DFT results

ordered Hf0.5Ti0.5O2(100) surface in I-4m2, No. 119, 3.9 Å thick layer / HSE06 / electron affinity χ 3.0 eV